Simulation summary

r²SCAN run on amorphous In-Ga-Zn-O (In:Ga:Zn = 5:1:6), O atom (bonded to 1 In and 3 Zn; 3.69 Å from the defect) at an O vacancy (charge +2; the missing O was bonded to 2 In and 1 Ga; nearest metals Ga at 1.8 Å, In at 2.4 Å, In at 2.6 Å, Zn at 3.2 Å and In at 3.5 Å) (remark: not checked against measurements; a learned potential made the glass; without the cell's charged background, about 0.2 eV higher per unit of positive charge; with the core hole its sign may differ) finished: initial-state O 1s binding-energy shift (relative to its element's mean in the defect-free film) = 0.27 eV, initial-state O 1s binding-energy shift (relative to the same atom without the defect) = -0.02 eV
r²SCAN run on amorphous In-Ga-Zn-O (In:Ga:Zn = 1:4:1), O atom (bonded to 1 In and 2 Ga; 3.53 Å from the defect) at an O vacancy (charge +2; the missing O was bonded to 1 In and 2 Ga; nearest metals Ga at 2.1 Å, In at 2.1 Å, Ga at 2.6 Å, Ga at 3.0 Å and In at 3.5 Å) (remark: not checked against measurements; a learned potential made the glass; without the cell's charged background, about 0.2 eV higher per unit of positive charge; with the core hole its sign may differ) finished: initial-state O 1s binding-energy shift (relative to its element's mean in the defect-free film) = -0.17 eV, initial-state O 1s binding-energy shift (relative to the same atom without the defect) = -0.04 eV
r²SCAN run on amorphous In-Ga-Zn-O (In:Ga:Zn = 2:3:1), O atom (bonded to 2 In and 1 Ga; 3.22 Å from the defect) at an O vacancy (charge 0; the missing O was bonded to 1 In and 2 Ga; nearest metals Ga at 1.5 Å, In at 1.9 Å, Ga at 2.4 Å, Ga at 3.3 Å and Ga at 3.7 Å) (remark: not checked against measurements; a learned potential made the glass; with the core hole its sign may differ) finished: initial-state O 1s binding-energy shift (relative to its element's mean in the defect-free film) = -0.33 eV, initial-state O 1s binding-energy shift (relative to the same atom without the defect) = -0.04 eV
r²SCAN run on amorphous In-Ga oxide (In:Ga = 1:5), O atom (bonded to 3 Ga; 3.58 Å from the defect) at an O vacancy holding one H (charge -1; as H on metal; the missing O was bonded to 3 Ga; nearest metals Ga at 1.8 Å, Ga at 1.8 Å, Ga at 2.0 Å, Ga at 3.3 Å and Ga at 3.6 Å) (remark: not checked against measurements; a learned potential made the glass; metals trap two of the electrons, and in HSE06 such forms are almost never as stable as charge +1; without the cell's charged background, about 0.2 eV higher per unit of positive charge; with the core hole its sign may differ) finished: initial-state O 1s binding-energy shift (relative to its element's mean in the defect-free film) = 0.24 eV, initial-state O 1s binding-energy shift (relative to the same atom without the defect) = -0.38 eV
r²SCAN run on a-In-Zn-O (cation ratio In:Zn = 1:3), O atom (bonded to 4 Zn; 3.18 Å from the defect) at an O vacancy with one H 3.9 Å away (charge -1; as H on metal; the missing O was bonded to 1 In and 3 Zn; the metals nearest to the vacant site are Zn at 1.5 Å, Zn at 1.7 Å, Zn at 1.8 Å, Zn at 2.6 Å and Zn at 2.9 Å) (remark: not checked against measurements; a learned potential made the glass; metals trap two of the electrons, and in HSE06 such forms are almost never as stable as charge +1; without the cell's charged background, about 0.2 eV higher per unit of positive charge; with the core hole its sign may differ) finished: initial-state O 1s binding-energy shift (relative to its element's mean in the defect-free film) = 0.10 eV, initial-state O 1s binding-energy shift (relative to the same atom without the defect) = 0.00 eV
r²SCAN run on amorphous In-Ga-Zn-O (In:Ga:Zn = 10:1:1), O atom (bonded to 3 In and 1 Ga; 3.26 Å from the defect) at an O vacancy (charge +2; the missing O was bonded to 4 In; nearest metals In at 2.0 Å, In at 2.2 Å, In at 2.3 Å, In at 2.3 Å and Ga at 3.4 Å) (remark: not checked against measurements; a learned potential made the glass; without the cell's charged background, about 0.2 eV higher per unit of positive charge; with the core hole its sign may differ) finished: initial-state O 1s binding-energy shift (relative to its element's mean in the defect-free film) = -0.20 eV, initial-state O 1s binding-energy shift (relative to the same atom without the defect) = -0.08 eV
r²SCAN run on a-In-Ga-O (cation ratio In:Ga = 1:1), O atom (bonded to 3 Ga; 3.86 Å from the defect) at an O vacancy holding one H (charge -1; as H on metal; the missing O was bonded to 3 In and 1 Ga; nearest metals Ga at 1.5 Å, In at 2.4 Å, In at 2.4 Å, In at 2.5 Å and Ga at 3.6 Å) (remark: not checked against measurements; a learned potential made the glass; it may ionize in a larger cell; metals trap two of the electrons, and in HSE06 such forms are almost never as stable as charge +1; without the cell's charged background, about 0.2 eV higher per unit of positive charge; with the core hole its sign may differ) finished: initial-state O 1s binding-energy shift (relative to its element's mean in the defect-free film) = 0.21 eV, initial-state O 1s binding-energy shift (relative to the same atom without the defect) = -0.14 eV
r²SCAN run on a-In-Zn-O (cation ratio In:Zn = 2:1), O atom (bonded to 2 In and 2 Zn; to 1 In and 2 Zn without the defect; 3.04 Å from the defect) at interstitial H (charge -1; as a hydroxyl; nearest metals Zn at 2.5 Å, In at 2.6 Å, In at 2.6 Å, Zn at 2.7 Å and In at 2.9 Å) (remark: not checked against measurements; a learned potential made the glass; it may ionize in a larger cell; metals trap two of the electrons, and in HSE06 such forms are almost never as stable as charge +1; includes a lasting rearrangement of the glass; without the cell's charged background, about 0.2 eV higher per unit of positive charge; with the core hole its sign may differ) finished: initial-state O 1s binding-energy shift (relative to its element's mean in the defect-free film) = -0.03 eV, initial-state O 1s binding-energy shift (relative to the same atom without the defect) = 0.34 eV